First-principles data

PBE predicts that Nb$_\text{Ti}$ (next to 2 C and 4 N) in tetragonal Ti$_2$CN [P4/mmm] (substitution level 1/16) has a density of states within about 0.4 eV of the Fermi energy of 0.320 states/eV per atom.
PBE gives V$_\text{Hf}^{0}$ (site 4 of 5) in orthorhombic Hf$_7$ZrC$_4$N$_4$ [Fmm2] (32-atom simulation cell) a density of states within about 0.4 eV of the Fermi energy of 0.155 states/eV per atom.
PW91 predicts that ScGaSb2 [R-3m] has a density of states within about 0.4 eV of the Fermi energy of 0.637 states/eV per atom.
LDA predicts that P$_\text{Ge}$ (site 3 of 3) in monoclinic SnSi$_4$C$_2$Ge$_3$ [Cm] (substitution level 1/9) has a density of states within about 0.4 eV of the Fermi energy of 0.104 states/eV per atom.